First-principles data

hydroxyl-terminated monoclinic HfO2(-111) with 2.3 terminal and 2.3 bridged OH per nm², band of the Mo-Cl stretch of Cl bonded to Mo (mixed with the Hf-O stretch of O bonded to Hf and Mo; one mode per cell) at the reacting site before the step O-MoO2Cl* + H2O → O-MoO2(OH)* + HCl (earlier: MoO2Cl2 binds at O-H and loses Cl as HCl), 1.3 nm² surface cell; DFT-PBEsol (remark: not checked against measurements); IR intensity per cell with the field normal to the surface 0.1 km/mol
diamond(111), with one H on each top C atom, after adsorbing 18.3 O per nm², removal of one surface atom as C(g), 0.88 nm² supercell; r²SCAN+rVV10 (remark: not checked against measurements; an upper bound); lowest removal energy found among the sites, with any ligands supplied by the surface 12.23 eV
amorphous Ga-Zn-O with Ga:Zn = 1:2, Zn atom (bonded to 4 O; 3.27 Å from the defect) at an O vacancy with one H 4.0 Å away (charge -1; as H on metal; the missing O was bonded to 1 Ga and 2 Zn; the metals nearest to the vacant site are Zn at 1.4 Å, Zn at 1.7 Å, Ga at 2.1 Å, Ga at 3.1 Å and Zn at 3.2 Å); DFT (r2SCAN) (remark: not checked against measurements; a learned potential made the glass; metals trap two of the electrons, and in HSE06 such forms are almost never as stable as charge +1; without the cell's charged background, about 0.2 eV higher per unit of positive charge; with the core hole its sign may differ); initial-state ΔBE(Zn 1s) vs. the Zn mean in the defect-free film -0.13 eV; ΔE_B(Zn 1s, initial state) with respect to the same site in the defect-free cell 0.28 eV
clean tungsten (110) surface, ordered monolayer of the alcohol C10H5F17O (R-OH → RO* + ½ H2, R = 1H,1H,2H,2H-perfluorodecyl), coverage 3.54 molecules nm⁻², 1 per surface cell; optB88-vdW on rev-vdW-DF2 geometries (remark: not checked against measurements); energy of reaction per attached molecule starting from the unfunctionalised substrate and the gas (negative if downhill) -2.71 eV
beta-Ga2O3, (Fe_{Ga}–In_{Ga}) defect complex, charge 0, spin 5/2, on the Ga site with 6 O at a mean 2.00 Å and the Ga site with 6 O at a mean 2.00 Å, about C1 symmetry, nucleus: O with 2 Ga at 1.84 Å and 1 Fe at 1.97 Å, 1.97 Å from the atom with the most spin; hybrid DFT (HSE06); ¹⁷O principal hyperfine coupling constant (smallest in magnitude) -12.7 MHz; ¹⁷O A-tensor eigenvalue of intermediate magnitude -15.1 MHz; largest-magnitude principal value of the ¹⁷O hyperfine tensor -19.7 MHz; core-polarisation term of the isotropic ¹⁷O HFCC 2.53 MHz
the gas-phase dissociation Zr(OMe)4(NCMe)⁺ → Zr(OMe)3(NCMe) + OCH3⁺ (rearranged), NCMe: acetonitrile; ωB97M-V//ωB97X-D3(BJ) (remark: not checked against measurements); dissociation energy at 0 K 3.49 eV
amorphous In-Ga-Zn oxide (In:Ga:Zn = 2:3:1), Ga atom (bonded to 4 O; 2.08 Å from the defect) at an O vacancy with one H 3.9 Å away (charge -1; as H on metal; the missing O was bonded to 1 In, 2 Ga and 1 Zn; the metals nearest to the vacant site are Zn at 1.5 Å, Ga at 1.8 Å, Ga at 2.1 Å, Zn at 2.6 Å and In at 3.6 Å); HSE06 on r²SCAN geometries (remark: such values missed their lab check; a learned potential made the glass; metals trap two of the electrons, and in HSE06 such forms are almost never as stable as charge +1; the sign means little, as η is near 1); ⁷¹Ga quadrupole coupling C_Q (eQV_zz/h) -26.1 MHz
cubic SrTiO3 (space group Pm-3m), interstitial Mn, with the pure elements as reservoirs; r²SCAN with HSE06 band edges (remark: a lower state may be missing; not checked against measurements); defect formation energy with E_F halfway between the VBM and CBM 0.07 eV; favored charge state for the Fermi level at the gap center 3 e
alpha-cristobalite SiO2 (101) surface carrying 4.9 × 10¹⁴ single silanols/cm², gain peak (mostly the C-H stretch of CH2 bonded to C and N) in the infrared difference spectrum (after less before, reacting groups only, field normal to the surface, 20 cm-1 line width) of the step O-H* + Hf(NEt2)4 → O-Hf(NEt2)3* + HNEt2, 1.6 nm² surface cell; r²SCAN+rVV10 (remark: such values missed their lab check in r2SCAN+rVV10; the product may have lower forms); harmonic wavenumber 2923 cm⁻¹
pristine TiN(100) after an uptake of 11.2 O atoms nm⁻², recoil ejection of Ti from the surface, outward kick perpendicular to the surface on the Ti atom (1 Ti-N plus 4 Ti-O surface bonds, 0.42 Å below the top atom), 0.71 nm² supercell at 0 K, one trajectory after 23.52 eV recoil; r²SCAN molecular dynamics; Ti kinetic energy perpendicular to the surface at 5.61 fs 21.84 eV; Ti kinetic energy perpendicular to the surface at 11.52 fs 19.07 eV; Ti kinetic energy perpendicular to the surface at 16.82 fs 15.85 eV; Ti kinetic energy perpendicular to the surface at 24.06 fs 11.18 eV; Ti kinetic energy perpendicular to the surface at 32.76 fs 7.48 eV; Ti kinetic energy perpendicular to the surface at 41.44 fs 5.47 eV
Cl at the asymmetric 60° grain boundary (-9 3 4)/(-5 -1 20) in C11b MoSi2, most stable arrangement found, 3.32 solute atoms per nm²; DFT (r2SCAN) (remark: not checked against measurements; the solute changed the boundary's structure; counted from an added atom in the bulk, though it's lower there on a host's site; may not be converged with the cell's size; a lower structure may exist); segregation energy from an interstitial site in bulk MoSi2 (negative if bound) (mean per solute atom) -7.89 eV
amorphous In3GaZn2O8 with an amorphous Al2O3 overlayer, Ga atom (bonded to 1 N at 1.91 Å and 4 O at 1.93 to 2.11 Å; bonded to the added N; 0.9 Å into the amorphous In3GaZn2O8 from the interface) at an O vacancy with added N (charge -1; 0.1 Å into the amorphous In3GaZn2O8 from the interface) in a stack; PBEsol ΔSCF on HSE06 geometries (remark: atoms' shifts narrowly missed their lab check; one small model of the interface); E_B(Ga 2p, with defect) − E_B(Ga 2p, same atom without defect) -0.49 eV; initial-state part of the defect-induced Ga 2p BE shift (same atom, with vs. without the defect) -0.32 eV; final-state contribution to the Ga 2p core-level shift relative to the same atom without the defect -0.17 eV
the reaction SiH3CH3* → CH3* + SiH3* on Si-terminated IrSi(011) (axes b < a < c) precovered with 8.9 CH3 per nm², 1.57 nm² cell; RPBE//rev-vdW-DF2 (remark: the layer rearranges into a lower form than its reference; the layer has a lower arrangement that the search missed; the barrier may be too high, as the path starts above the reactants' lowest state; counts from the reactant's rearranged layer; the top may be too high, as its layer is in a higher form than the reactant's; the barrier may be too low, as DFT didn't follow the whole path; the reactant is unbound in this method, so this means little); activation energy (E_a) relative to the adsorbed reactant state 3.56 eV
hydroxylated α-Al2O3(0001) (15.3 bridging OH/nm²), C atom (in C9H24N3Zr; bonded to 3 H and C; one of 3 alike) of the adsorbed product of the step O-H* + Zr(NEtMe)4 → O-Zr(NEtMe)3* + HNEtMe, coverage 0.73 × 10¹⁴ cm⁻²; r²SCAN on r²SCAN+rVV10 geometries (remark: the product may have lower forms); ground-state q_Bader(C) -0.01 e; final-state partial charge on C from Bader analysis, including the charge of the core hole -1.08 e; Bader electrons gained by the adsorbate upon core-hole creation (overestimates the charge transfer) 0.09; highest minus lowest initial-state C 1s core-level shift (CLS) among like atoms 0.25 eV
amorphous Ga-Zn-O with Ga:Zn = 2:1, O atom (bonded to 2 Ga and 1 Zn; 1.60 Å from the defect) at interstitial H (charge +1; as a hydroxyl; nearest metals Ga at 2.3 Å, Zn at 2.4 Å, Ga at 2.5 Å, Ga at 2.5 Å and Zn at 2.6 Å); DFT (r2SCAN) (remark: not checked against measurements; a learned potential made the glass; without the cell's charged background, about 0.2 eV higher per unit of positive charge; with the core hole its sign may differ); initial-state ΔBE(O 1s) vs. the O mean in the defect-free film 0.06 eV; ΔE_B(O 1s, initial state) with respect to the same site in the defect-free cell 0.31 eV
a single H adatom on monolayer 1T-PtSe2; DFT-PBEsol (remark: not checked against measurements); energy change on adsorbing an isolated atom on the surface (negative if bound) -1.442 eV
N on O's site with added H near the interface of amorphous Al2O3 on β-Ga2O3(-201), 3.3 Å into the β-Ga2O3 from interface 1; DFT (r2SCAN) (remark: one site in one model; not checked against measurements); dissociation energy for release of a free H atom, defect charge q = +2 in both initial and final states 3.59 eV; dissociation energy for release of a free H atom, defect charge q = 0 in both initial and final states 4.49 eV; binding energy (positive if bound) relative to a free H atom (Fermi level at mid-gap of β-Ga2O3) 4.49 eV; binding energy (positive if bound) relative to a free H atom (Fermi level at the CBM of β-Ga2O3) 3.41 eV
ScAl (space group Pm-3m), Ti migration by the vacancy mechanism, on Sc's site, paired with a vacancy of Sc; optB86b-vdW on r²SCAN geometries (remark: the same calculation in r2SCAN missed its lab check; the whole cell distorts, so it may depend on the cell's size); activation energy of diffusion at a fixed vacancy concentration 1.56 eV
amorphous In-Zn oxide (In:Zn = 1:3), Zn atom (bonded to 4 O; 2.53 Å from the defect) at interstitial H (charge -1; as H on metal; nearest metals In at 1.8 Å, Zn at 2.5 Å, Zn at 2.6 Å, Zn at 2.7 Å and Zn at 3.2 Å); DFT (r2SCAN) (remark: such values missed their lab check; a learned potential made the glass; usually not the lowest form at this charge); QCC C_Q for Zn-67 -16.2 MHz; quadrupolar asymmetry parameter η_Q 0.86
bare CoSi2(111), ending in a Si-Co-Si trilayer, Cl atom (bonded to W; Cl-W 2.36 Å) of intact adsorbed WCl5, coverage 0.91 per nm²; r²SCAN ΔSCF on r²SCAN+rVV10 geometries (remark: its lab check passed, but had no case like this; may be in another magnetic state; at best metastable, as a reacted form is lower; a charge-transfer final state, so the main line may lie higher); Cl 2p3/2 core-level binding energy relative to E_F (calibrated against one experimental peak) 197.03 eV
amorphous In-Ga-Zn-O (In:Ga:Zn = 1:2:1), Ga atom (with a share of the trapped electrons; neighbours O at 1.89, 1.92 and 2.00 Å; nearest metal In at 2.75 Å; 1.61 Å from the defect) at an O vacancy with one H 2.3 Å away (charge -1; as H on metal; the missing O was bonded to 1 In, 2 Ga and 1 Zn; the metals nearest to the vacant site are Ga at 1.6 Å, In at 1.7 Å, Ga at 2.5 Å, Zn at 2.6 Å and In at 3.7 Å); LAK on r²SCAN geometries (remark: such values missed their lab check; a learned potential made the glass; metals trap two of the electrons, and in HSE06 such forms are almost never as stable as charge +1); ⁷¹Ga quadrupole coupling C_Q (eQV_zz/h) -24.6 MHz; quadrupolar asymmetry parameter η_Q 0.80
aq. HO2⁻ oxidation of SiF3-SiH(SiH3)2 (Si-Si bond, Si cluster model), 3 more waters included explicitly, 1 mol dm⁻³ etchant, oxidation proceeds stepwise; ωB97M-V/SMD//B3LYP-D4 (remark: this method missed its lab check; no saddle was found, so a constrained structure stands in for it); activation free energy from the separated reactants to the first transition state (Si–O bond formation) at 25 °C 18.3 kJ mol⁻¹
the gas-phase protolysis TaH3Cp2 + N2H4 → TaH3(NH2NH)Cp + CpH; transition-state theory with Eckart tunneling on ωB97M-V//ωB97X-D3(BJ) (remark: this method missed its lab check on rates); log10 per-collision reaction probability (HPL, 100 °C) -24.6; log10 per-collision reaction probability (HPL, 200 °C) -20.6; log10 per-collision reaction probability (HPL, 300 °C) -17.9; log10 per-collision reaction probability (HPL, 400 °C) -16.0
polar orthorhombic (Pca21) HfO2 with Ce on 12.5% of the cation sites, (111) film with ε_xx = ε_yy = +2% in the film plane, one Hf28Ce4O64 SQS supercell, homogeneous reversal, former spacer layers carrying the polarization afterwards and former polar layers acting as spacers; DFT-PBEsol (remark: not checked against measurements; another path to the same state is lower); ferroelectric switching barrier 54.9 meV per formula unit
sinoite (Si2N2O), C_{N} defect, total spin moment of 1 μB in the 0 charge state and 0 μB in the -1 charge state; DD-r²SCAN (remark: such values missed their lab check); E_em^vert (e⁻ capture, initial q = 0) 3.38 eV; vertical photoionisation energy for electron release from charge state -1 5.41 eV; E_em for hole capture at q = -1 (vertical, if radiative) 2.64 eV; E_opt (vertical), hole photoionization to the valence band from charge 0 4.66 eV
3C-SiC (space group F-43m), interstitial Pt, in the lowest form on its migration path; DFT-PBEsol (remark: a rival form or path lies close; not checked against measurements); V_rel (q = +2, E_F = VBM) 23.1 Å3; relaxation volume at charge +2, Fermi level at the bottom of the conduction band 21.9 Å3
clean platinum (111) surface, ordered monolayer of the phosphonic acid C11H23O3P (R-PO(OH)2 → RPO3H* + ½ H2, R = undec-10-enyl), coverage 4.28 molecules nm⁻², 2 per surface cell; optB88-vdW on rev-vdW-DF2 geometries (remark: this kind of calculation missed its lab check; such changes were mostly too negative; noisy by about 0.05 eV); work function change upon coating -1.85 eV
the reaction TiI4* → TiI3* + I* on Al-terminated γ-TiAl(110) precovered with 17.5 Al per nm², 1.37 nm² cell; harmonic transition-state theory on rev-vdW-DF2 (remark: this method missed its lab check on clean surfaces' barriers; may be too fast, as any rise to the separated fragments isn't counted; DFT didn't follow the whole path); log10 of the reaction probability per incident gas molecule at 300 °C 0.0
gaseous WF4Cl2, name: dichlorotetrafluorotungsten; G0W0@ωB97X-D3(BJ)//ωB97X-D3(BJ) (remark: not checked against measurements); BE of occupied level 7 (levels counted from the highest, degeneracies grouped) 16.5 eV; BE of occupied level 8 (levels counted from the highest, degeneracies grouped) 16.5 eV; BE of occupied level 9 (levels counted from the highest, degeneracies grouped) 17.4 eV; BE of occupied level 10 (levels counted from the highest, degeneracies grouped) 18.4 eV; BE of occupied level 11 (levels counted from the highest, degeneracies grouped) 18.6 eV; BE of occupied level 12 (levels counted from the highest, degeneracies grouped) 19.2 eV
interstitial oxygen close to the interface of a-Al2O3 on 1L MoS2, 0.4 Å into the monolayer MoS2 from interface 1, bonded to 1 S at charge 0, bonded to 2 Al + 1 H at charge -2; HSE06+D3(BJ) (remark: one site in one model; one charge is only metastable; includes a wider rearrangement of the stack; the defect moves or rebonds away from this site; not converged with the cell's size; its depth differs with its charge; this method missed its lab check; includes rebonding); mass-weighted distortion ΔQ (0/-2) 11.3 amu^½ Å
HfSiO4 (space group I41/amd, tetragonal), Cu_{Hf} defect, charge -2, spin 1/2, about C2v symmetry, nucleus: Hf with 8 O at 2.01 to 2.30 Å, 3.57 Å from the atom with the most spin, mean of 2 alike; DD-PBE0 on HSE06 geometries (remark: hardly checked against measurements for such a metal; the isotropic part lacks core polarization); A_iso(¹⁷⁷Hf) -1.19 MHz; axial part (A∥ − A_iso)/2 of the ¹⁷⁷Hf hyperfine tensor 0.05 MHz
the gas-phase abstraction Al(N(CH3)2)3 + NH2 → Al(CH3NCH2)(N(CH3)2)2 + NH3; transition-state theory with Eckart tunneling on ωB97M-V//ωB97X-D3(BJ) (remark: in ωB97M-V at 300 °C it's limited by collisions, so only an upper bound; overstated, as the saddle lies below the reactants); log10 per-collision reaction probability (HPL, 100 °C) 0.0; log10 per-collision reaction probability (HPL, 200 °C) 0.0; log10 per-collision reaction probability (HPL, 300 °C) 0.0; log10 per-collision reaction probability (HPL, 400 °C) 0.0